Calculated properties

As measured, CuCrSnSe4 (cubic, Fd-3m) has a density of 6.01 g/cm³ (X-ray density). According to r2SCAN, copper chromium tin selenide (CuCrSnSe4) [Imma, #74] has a crystal density of 5.91 g/cm³, an energy relative to competing phases of -19 meV per atom and a cohesion energy of 3.54 eV atom⁻¹.